Simulation summary

PBE gives PbSi5C5Sn (P3) a formation energy from the elements of 0.35 eV per atom.
r2SCAN+rVV10 predicts that PbCdSe2 (P-6m2) has a formation energy from the elements of -0.40 eV per atom.